DFT results

PBEsol on HSE06 geometries gives the Ge_{Si}–K_{i} center in alpha-quartz silica (charge 0, spin 1/2, about C1 symmetry, nucleus: O with 1 Si at 1.59 Å and 1 Ge at 1.84 Å, 1.84 Å from the atom with the most spin) (remark: this charge is never the stable one) a ¹⁷O A_iso of -126 MHz, an A_dip(¹⁷O) (A∥ = A_iso + 2A_dip) of -27.0 MHz, a ¹⁷O quadrupole coupling constant of -4.13 MHz and a ∫(ρ↑ − ρ↓) dV over the atom's Voronoi cell of 0.172 electrons.